Compound; Case; Theory; Remark; Shortest C_ads–Ru_surf bond distance [angstrom]; Shortest C_ads–H_surf bond distance [angstrom]; Largest change in d(C–C) from the free to the adsorbed molecule [angstrom]; Largest change in C-H bond length on adsorption [angstrom]
C2H2/H(1 ML, fcc)/Ru(0001); coverage 0.99 per nm², intact; r²SCAN+rVV10; "at best metastable, as a reacted form is lower in r2SCAN+rVV10; a bond of the surface opens"; 2.04; 1.11; 0.190; 0.026